Computed values

| formula | symmetry | system | theory | surface energy σ [J/m2] |
|---|---|---|---|---|
| Ti₂IrAu₂ (001) surface | I4/mmm | - | r²SCAN+rVV10 | 1.19 |
| Re₄As₆Se₃ (011̄5) surface | R3m | - | r²SCAN | 1.07 |
| CrTiO5 | C2/c | (021) surface, no spin | r²SCAN+rVV10 | 0.61 |
| TlAcTe₂ (110) surface | Fm3̄m | - | r²SCAN+rVV10 | 0.52 |
| thorium diboride (101̄0) surface | P6/mmm | - | GGA-PBE | 2.10 |
| Th₂TlC₂Te₂ (001) surface | C2/m | different surface termination | r²SCAN+rVV10 | 0.61 |
| LaIrSi₂ (110) surface | Cmcm | - | r²SCAN | 1.43 |
| thorium oxysulfide (001) surface | P4/nmm | - | r²SCAN | 0.57 |